Calculated properties

| compound | space group | method | result |
|---|---|---|---|
| Al3 Ni4 Ta1 | No. 166 | r2SCAN, quasi-harmonic to first order | mean linear thermal expansion at 300 K by r2SCAN 10.58 10⁻⁶/K; mean linear thermal expansion from 300 to 1000 K by r2SCAN 11.3 10⁻⁶/K; mean Grüneisen parameter at 300 K by r2SCAN 1.90; thermal pressure coefficient at 300 K by r2SCAN 5.83 MPa/K |
| Al1 Ni2 Y2 | No. 71 | r2SCAN, quasi-harmonic to first order | mean linear thermal expansion at 300 K by r2SCAN 12.64 10⁻⁶/K; thermal pressure coefficient at 300 K by r2SCAN 3.55 MPa/K; thermal expansion along a at 300 K by r2SCAN -2.5 10⁻⁶/K; thermal expansion along b at 300 K by r2SCAN 15.0 10⁻⁶/K; thermal expansion along c at 300 K by r2SCAN 25.3 10⁻⁶/K |